First-principles data

CsK₂AgO₂ (I4/mmm, no. 139) by DFT (PBEsol) => lowest optical-branch frequency at the BZ center (negative for an imaginary mode) 58.00 cm-1, mean κ_lat (T = 300 K) 1.109 W/m·K, phonon thermal conductivity perpendicular to the c-axis at 300 K 1.054 W/m·K, lattice thermal conductivity parallel to c (300 K) 1.217 W/m·K, average κL at 300 K (isotopically pure) 1.112 W/m·K, average electronic part of the relative permittivity 3.743
BaFe₂SbAs (I4mm, no. 107) by DFT (PBEsol) => lowest optical-branch frequency at the BZ center (negative for an imaginary mode) 96.27 cm-1
Ca2SrBr6 (P-62m) by hybrid DFT (HSE06) => lowest optical-branch frequency at the BZ center (negative for an imaginary mode) -82.73 cm-1
NiAs-type IrSn, +1.5% isotropic strain within the (112̄0) plane by DFT (r2SCAN) => lowest optical-branch frequency at the BZ center (negative for an imaginary mode) 98.23 cm-1
Rb₂MgH₄ (I4/mmm, no. 139), keeping the Cs₂MgH₄ lattice by DFT (PBEsol) => lowest optical-branch frequency at the BZ center (negative for an imaginary mode) 69.84 cm-1, average electronic part of the relative permittivity 3.296, directionally averaged long-wavelength refractive index 1.815, birefringence n∥ − n⊥ relative to the optic axis -0.063
Zr₂TiPt₃GeSi₂ (Imm2, no. 44), shear strain of +2.25% between the [010] and [001] directions by DFT (PBEsol) => lowest optical-branch frequency at the BZ center (negative for an imaginary mode) 93.86 cm-1, average electronic part of the relative permittivity 17.36, directionally averaged long-wavelength refractive index 4.166
NbRhCu4 (F-43m) by HSE12 => lowest optical-branch frequency at the BZ center (negative for an imaginary mode) 86.91 cm-1
Ga₄BAs₅ (I4̄m2, no. 119) by DFT (r2SCAN) => lowest optical-branch frequency at the BZ center (negative for an imaginary mode) 64.95 cm-1
Sr2Cd2SiGe (P4mm) by DFT (r2SCAN) => lowest optical-branch frequency at the BZ center (negative for an imaginary mode) 81.70 cm-1
antiperovskite Mn4N (Pm-3m) by DFT (PBEsol) => lowest optical-branch frequency at the BZ center (negative for an imaginary mode) 130.7 cm-1
CuC2NH2Br (P-1), +2.4% biaxial strain in the (010) plane, other dimensions held by rVV10 => lowest optical-branch frequency at the BZ center (negative for an imaginary mode) 22.32 cm-1
Ti₃Ir₂PdAl₃ (P6̄2m, no. 189) by SevenNet-l3i5 (machine-learned potential) => lowest optical-branch frequency at the BZ center (negative for an imaginary mode) 67.76 cm-1